* ordered ZnSn0.5Ge0.5N2 (space group Pmn2_1): r²SCAN+rVV10 volumetric mass density 6.39 g/cm³, decomposition energy (negative if stable) 10 meV/atom, cohesive energy 4.00 eV atom⁻¹
* Ag2Pt3HfSe6 (space group Cm): r2SCAN meta-GGA volumetric mass density 9.46 g/cm³, decomposition energy (negative if stable) 25 meV/atom, cohesive energy 4.32 eV atom⁻¹, density of states at the Fermi level 0.01 per eV per atom
* Hf2TaN3 (space group I4/mmm): r2SCAN meta-GGA volumetric mass density 14.25 g/cm³, decomposition energy (negative if stable) 148 meV/atom, cohesive energy 7.45 eV atom⁻¹, density of states at the Fermi level 0.32 per eV per atom
* MnTi3O8 (space group P2): r²SCAN+U volumetric mass density 4.53 g/cm³, decomposition energy (negative if stable) 23 meV/atom